Computed values

clean (100) surface of MgO, surface Mg atom (bonded to 5 O, and to O of the adsorbate; 0.1 Å above the adsorbate-free surface's top heavy atom; one of 2 alike) beside intact adsorbed MoO2Cl2, coverage = 0.71/nm2 | r²SCAN+rVV10 (remark: a bond of the surface opens) | distance from Mg to its nearest bonded O neighbour: 2.00 angstrom | maximum bond distance r_max(Mg–O): 2.34 angstrom | Mg–O(ads) bond length: 2.13 angstrom